Simulation summary

We ran r2SCAN, harmonic on LuTaP2 in P63/mmc and found that its lowest optical phonon at Γ (negative if imaginary) by r2SCAN is 71 cm⁻¹, its highest phonon at Γ without the LO shift by r2SCAN is 385 cm⁻¹, its lowest phonon among the waves that double the cell (negative if imaginary) by r2SCAN is 43 cm⁻¹, its most imaginary phonon (negative, or 0 if there is none) by r2SCAN is 0 cm⁻¹, its top of the phonon spectrum by r2SCAN is 385 cm⁻¹ and its mean phonon frequency by r2SCAN is 227 cm⁻¹.
When tetragonal ScAu₄ in I4/m is calculated with r²SCAN, the shear modulus is 44 GPa and the Young's modulus is 119 GPa.
When rhombohedral Hf₂Al₄C₅ in R3̄m (gap: HSE06, wavelength: 248, period: 100, width: 30, height: 150) is calculated with an index that was given by hand (remark: a lower bound, with an index that was given by hand), the wire-grid extinction ratio at 248 nm is 66.1 dB.
We ran r2SCAN, Reuss's bound at 300 K on zinc-blende ZnSe in F-43m and found that its Reuss bulk modulus at 300 K by r2SCAN is 63.3 GPa. Experiment gives it a bulk modulus of 64.57 GPa.
When CaHfZrN3 in P3m1 (wavelength: 555, thickness: 200) is calculated with GGA-PBEsol, the redness a* is 10, the yellowness b* is 8, the chroma C* is 13, the share of sunlight that a flat surface absorbs is 54 %, the transmittance of daylight through a film 200 nm thick is 2 % and the width of the hyperbolic range of photon energy is 0.43 eV.
We ran r2SCAN+U on LaSmGd2Cu2TiO10 in P21 (remark: 4f moments left out) and found that its magnetic moment is 0.0 μB per atom.
When hexagonal Sc₇Al in P6̄m2 is calculated with r²SCAN, the volume is 24 Å³ per atom.
We ran r2SCAN+rVV10 on NaCd2AlTe4 in Pmn21 and found that its bulk modulus is 35 GPa.
We ran HSE on SnGeO4 in Cmmm (temperature: 300, grain: 20) and found that its lattice thermal conductivity in its best direction at 300 K by the Boltzmann equation in HSE06 is 40.15 W/(m K), its mean lattice thermal conductivity with one isotope of each element at 300 K by the Boltzmann equation in HSE06 is 34.70 W/(m K), its share of the heat-carrying phonons' scattering that is by four-phonon collisions at 300 K by the Boltzmann equation in HSE06 is 3.3 %, its free path beyond which half of the heat is carried at 300 K by the Boltzmann equation in HSE06 is 69.0 nm, its lattice thermal conductivity along a at 300 K by the Boltzmann equation in HSE06 is 25.83 W/(m K) and its lattice thermal conductivity along b at 300 K by the Boltzmann equation in HSE06 is 34.17 W/(m K).
When orthorhombic NdZrCrB₆ in Pbam is calculated with r²SCAN, the volume is 10 Å³ per atom.
When BiSbF6 in Pmn21 is calculated with r²SCAN, the shear modulus is 12 GPa and the Young's modulus is 29 GPa.
We ran r²SCAN on tetragonal BaPt₂S₃ in P4₁2₁2 (temperature: 300) and found that its lattice thermal conductivity along c at 300 K by the Boltzmann equation in r2SCAN is 1.26 W/(m K).
We ran r²SCAN on orthorhombic Al₅O₃N₃ in Pmm2 and found that its magnetic moment is 0.0 μB per atom.
When the (112̄2) surface of trigonal BiSnSbO₆ in P312 is calculated with r²SCAN, the surface energy is 0.9 J/m².
When tetragonal TaCuSi in I4/mmm is calculated with r2SCAN, with independent particles, the film's extinction coefficient k at 193 nm is 2.16, the film's refractive index n at 193 nm is 2.02 and the thickness for an optical density of 3 at 193 nm is 49 nm.
We ran r²SCAN on AgAsSe in Pna21 and found that its density is 5.43 g/cm³ and its cohesive energy is 2.77 eV/atom.
We ran GGA-PBEsol on the (0001) surface of trigonal Li₂In₃Ge₃ in P3̄m1 and found that its surface energy is 0.5 J/m².
When orthorhombic VGe in Pnma is calculated with r²SCAN, the rise of the highest Raman-active line for 1% of linear compression is 16.3 cm⁻¹.
When orthorhombic GeRuS in Pmn2₁ is calculated with HSE, the complexity factor of the electrons in HSE06 is 1.3, the electron mass in HSE06, in the lightest direction is 0.43 mₑ, the electron mass in HSE06, in the heaviest direction is 1.97 mₑ, the least vertical distance from the electrons' band to the next, near its edge, in HSE06 is 0.46 eV, the assured complexity factor of the electrons in HSE06 is 1.3 and the assured density-of-states mass of the electrons in HSE06 is 0.86 mₑ.
When tetragonal Ga₂Ge₂Se in I4₁/amd is calculated with r²SCAN, the formation energy is -0.3 eV per atom.
When FePdS in P21/m (gap: HSE06, wavelength: 193, period: 100, width: 30, height: 150) is calculated with Meep, on r2SCAN, the wire-grid extinction ratio at 193 nm is 29.1 dB and the wire-grid transmittance at 193 nm is 28 %.
When rhombohedral CoBO₃ in R3̄c (temperature: 300) is calculated with r²SCAN, the lattice thermal conductivity along c at 300 K by the Boltzmann equation in r2SCAN is 64.57 W/(m K).
We ran r2SCAN+rVV10 on cubic CsKS in F4̄3m and found that its magnetic moment is 0.0 μB per atom.
We ran r2SCAN+rVV10 on tetragonal SrPbSe₂ in I4₁/amd and found that its density is 6.32 g/cm³ and its cohesive energy is 4.14 eV/atom.